{"compound": "SrSeO3", "space_group": "Pnma", "method": "r²SCAN", "net magnetic moment [μB/atom]": 0.00}
{"compound": "trigonal CsNaSn", "space_group": "P3̄m1", "method": "rev-vdW-DF2", "net magnetic moment [μB/atom]": 0.00}
{"compound": "Hg27S26Br", "space_group": "F-43m", "method": "HSE06", "net magnetic moment [μB/atom]": 0.00}
{"compound": "triclinic LaY₁₇Bi₆O₃₆", "space_group": "P1", "method": "r²SCANh", "net magnetic moment [μB/atom]": 0.00}
{"compound": "monoclinic potassium dinitramide (KN₃O₄)", "space_group": "P2₁/c", "method": "r²SCAN", "net magnetic moment [μB/atom]": 0.00}
{"compound": "tetragonal AgIn₃As₂S₂", "space_group": "P4̄m2", "method": "HSE06+D3", "net magnetic moment [μB/atom]": 0.00}
{"compound": "monoclinic zinc oxysulfate (Zn₃O(SO₄)₂)", "space_group": "P2₁/m", "method": "r²SCAN+rVV10", "net magnetic moment [μB/atom]": 0.00}
{"compound": "orthorhombic yttrium diselenide (YSe₂)", "space_group": "Immm", "method": "r²SCAN+rVV10", "net magnetic moment [μB/atom]": 0.00}
{"compound": "Ti6O7", "space_group": "R-3", "method": "r²SCAN", "net magnetic moment [μB/atom]": 0.00}
{"compound": "trigonal Ag₂In₃", "space_group": "P3̄m1", "method": "r²SCAN", "net magnetic moment [μB/atom]": 0.00}
{"compound": "hexagonal BiZr₄Te₃", "space_group": "P6̄m2", "method": "r²SCAN+D4", "net magnetic moment [μB/atom]": 0.00}
{"compound": "rhombohedral Ra₄HfO₆", "space_group": "R3̄c", "method": "r²SCAN", "net magnetic moment [μB/atom]": 0.00}
{"compound": "tetragonal LaUO₄", "space_group": "I4₁/amd", "method": "r²SCAN", "net magnetic moment [μB/atom]": 0.17}
{"compound": "Pb3Ti2O7", "space_group": "I4/mmm", "method": "r²SCAN+rVV10", "net magnetic moment [μB/atom]": 0.00}
{"compound": "triclinic CrBe₈Si₇As₁₂P₄", "space_group": "P1", "method": "r²SCAN", "net magnetic moment [μB/atom]": 0.00}
{"compound": "triclinic Ca₃Cu₁₂RhSn₁₆O₄₈", "space_group": "P1", "method": "HSE06", "remark": "the magnetic order is undecided", "net magnetic moment [μB/atom]": 0.11}